First-principles data

hydroxylated (-111) surface of monoclinic HfO2 with terminal and bridging OH coverages of 2.3 and 2.3 nm⁻², respectively, bis(ethylcyclopentadienyl)ruthenium adsorbed on a full inhibitor layer of (dimethylamino)trimethylsilane (bound by SiMe3(NMe2) + H* → SiC3H9* + C2H7N; 3.1 per nm²), 1.31 nm² cell
functional: transition-state theory on HSE06-D3(BJ)//r²SCAN+rVV10
remark: not checked against measurements; crowded by its periodic images; with estimated vibrations
log10(k_des/s⁻¹) for molecular desorption at 150 °C: 10.8
log10(k_des/s⁻¹) for molecular desorption at 250 °C: 12.3

Si0.5Ge0.5(100) surface in which each Si–Ge dimer has OH on Si and H on Ge, with the OH alternating between the two sides of the row, tricarbonyl(trimethylenemethane)ruthenium adsorbed on a full inhibitor layer of (dimethylamino)trimethylsilane (bound by SiMe3(NMe2) + H* → SiC3H9* + C2H7N; 3.3 per nm²), less one molecule per cell,, 1.22 nm² cell
functional: transition-state theory on HSE06-D3(BJ)//r²SCAN+rVV10
remark: not checked against measurements; one random arrangement of the alloy; with estimated vibrations
log10(k_des/s⁻¹) for molecular desorption at 150 °C: 11.9
log10(k_des/s⁻¹) for molecular desorption at 250 °C: 13.0

TiN(100) (clean surface), MoO2Cl2 adsorbed on a full inhibitor layer of p-toluidine (bound by toluidine → C7H8N* + ½ H2; 5.6 per nm²), less one molecule per cell,, 1.78 nm² cell
functional: transition-state theory on r²SCAN+rVV10
remark: not checked against measurements; it binds more strongly between the inhibitors; with estimated vibrations
log10(k_des/s⁻¹) for molecular desorption at 250 °C: 12.2

bare W(110) slab, tetrakis(dimethylamido)hafnium adsorbed on a full inhibitor layer of CF3C2H4SH (bound by CF3C2H4SH → C3H4SF3* + ½ H2; 6.1 per nm²), less one molecule per cell,, 1.48 nm² cell
functional: transition-state theory on optB88-vdW//r²SCAN+rVV10
remark: not checked against measurements; the reference layer relaxed to a lower form; with estimated vibrations
log10(k_des/s⁻¹) for molecular desorption at 150 °C: 10.6
log10(k_des/s⁻¹) for molecular desorption at 250 °C: 12.2

H/Si(100)-(2×1) at one H per dimer atom, tetraisopropoxohafnium adsorbed, 2.36 nm² cell
functional: transition-state theory on ωB97M-V//r²SCAN+rVV10
remark: not checked against measurements
log10(k_des/s⁻¹) for molecular desorption at 150 °C: 9.6
log10(k_des/s⁻¹) for molecular desorption at 250 °C: 11.5
log10(k_des/s⁻¹) for molecular desorption at 350 °C: 12.7

bare Mo(110) slab, diethylzinc adsorbed on a full inhibitor layer of butanethiol (bound by BuSH → C4H9S* + ½ H2; 5.9 per nm²), less one molecule per cell,, 1.54 nm² cell
functional: transition-state theory on optB88-vdW//r²SCAN+rVV10
remark: not checked against measurements; with estimated vibrations
log10(k_des/s⁻¹) for molecular desorption at 150 °C: 11.8
log10(k_des/s⁻¹) for molecular desorption at 250 °C: 12.8

α-cristobalite SiO2(101) with 4.9 OCH3 per nm², Mo(CO)6 adsorbed, 1.63 nm² cell
functional: transition-state theory on r²SCAN+rVV10
remark: not checked against measurements; a lower, reacted state exists
log10(k_des/s⁻¹) for molecular desorption at 150 °C: 12.1

bare Ru(0001) slab, bis(acetylacetonato)dicarbonylruthenium adsorbed on a full inhibitor layer of bis(dimethylamino)dimethylsilane (bound by SiMe2(NMe2)2 → SiC6H17N2* + ½ H2; 1.9 per nm²), 1.57 nm² cell
functional: transition-state theory on rev-vdW-DF2//r²SCAN+rVV10
remark: not checked against measurements; with estimated vibrations
log10(k_des/s⁻¹) for molecular desorption at 150 °C: 12.6

hydroxylated monoclinic ZrO2(-111), with 4.5 bridging OH per nm², carrying the product of O-H* + Mo(MeCp)(CO)2(NO) → O-Mo(CO)2(NO)* + MeCpH, H2 adsorbed, 1.33 nm² cell
functional: transition-state theory on ωB97M-V//r²SCAN+rVV10
remark: not checked against measurements; the reference surface relaxed to a lower form
log10(k_des/s⁻¹) for molecular desorption at 150 °C: 12.1
log10(k_des/s⁻¹) for molecular desorption at 250 °C: 12.1
log10(k_des/s⁻¹) for molecular desorption at 350 °C: 12.1
log10(k_des/s⁻¹) for molecular desorption at 450 °C: 12.0

AlN(0001), with NH2 on three in four of the top Al atoms and NH3 on the rest, carrying the product of N-H* + Ru(acac)2(CO)2 → N-Ru(acac)(CO)2* + Hacac, H2 adsorbed, 1.00 nm² cell
functional: transition-state theory on r²SCAN+rVV10
remark: not checked against measurements; the polar slab has an unscreened field; the precursor's own reaction is doubtful
log10(k_des/s⁻¹) for molecular desorption at 450 °C: 13.1

wurtzite CoO(0001) with 5.7 bridging OH per nm² (a model of cobalt's native oxide), MoO2Cl2 adsorbed on a full inhibitor layer of butanethiol (bound by BuSH + OH* → C4H9S* + H2O; 5.7 per nm²), less one molecule per cell,, 1.40 nm² cell
functional: transition-state theory on r²SCAN+rVV10
remark: not checked against measurements; it binds more strongly between the inhibitors; rates may be too high at low temperature; with estimated vibrations
log10(k_des/s⁻¹) for molecular desorption at 250 °C: 12.9

Ge(100)-(2×1), with one H on each dimer atom, tricarbonyl(trimethylenemethane)ruthenium adsorbed, 1.28 nm² cell
functional: transition-state theory on HSE06-D3(BJ)//r²SCAN+rVV10
remark: not checked against measurements
log10(k_des/s⁻¹) for molecular desorption at 150 °C: 11.7
log10(k_des/s⁻¹) for molecular desorption at 250 °C: 12.7

bare Pt(111) slab, tetrakis(dimethylamido)hafnium adsorbed on a full inhibitor layer of acetic acid (bound by AcOH → C2H3O2* + ½ H2; 7.2 per nm²), 1.67 nm² cell
functional: transition-state theory on optB88-vdW//r²SCAN+rVV10
remark: not checked against measurements; with estimated vibrations
log10(k_des/s⁻¹) for molecular desorption at 150 °C: 11.7

bare Cu(111) slab, (cyclopentadienyl)tris(dimethylamido)hafnium adsorbed on a full inhibitor layer of thiophene (bound by thiophene → C4H3S* + ½ H2; 4.7 per nm²), 1.48 nm² cell
functional: transition-state theory on optB88-vdW//r²SCAN+rVV10
remark: not checked against measurements; with estimated vibrations
log10(k_des/s⁻¹) for molecular desorption at 150 °C: 10.6
log10(k_des/s⁻¹) for molecular desorption at 250 °C: 12.2

amorphous Si3N4 with 4.3 NH2 and 4.3 NH per nm², carrying the product of N-H* + MoO2(acac)2 → N-MoO2(acac)* + Hacac, H2 adsorbed, 2.33 nm² cell
functional: transition-state theory on HSE06-D3(BJ)//r²SCAN+rVV10
remark: not checked against measurements; one patch of a glass that a learned potential made; the precursor's own reaction is doubtful; the reference surface relaxed to a lower form; the slab has a lower form
log10(k_des/s⁻¹) for molecular desorption at 150 °C: 12.5
log10(k_des/s⁻¹) for molecular desorption at 250 °C: 12.5
log10(k_des/s⁻¹) for molecular desorption at 350 °C: 12.5
log10(k_des/s⁻¹) for molecular desorption at 450 °C: 12.4

amorphous WO3 with 4.1 OH per nm² (a model of tungsten's native oxide), carrying the product of Mo(C6H6)2 → Mo(C6H6)* + C6H6, H2 adsorbed, 1.46 nm² cell
functional: transition-state theory on HSE06-D3(BJ)//r²SCAN+rVV10
remark: not checked against measurements; one patch of a glass that a learned potential made; the precursor's own reaction is doubtful
log10(k_des/s⁻¹) for molecular desorption at 150 °C: 12.9
log10(k_des/s⁻¹) for molecular desorption at 250 °C: 12.9
log10(k_des/s⁻¹) for molecular desorption at 350 °C: 13.0
log10(k_des/s⁻¹) for molecular desorption at 450 °C: 13.0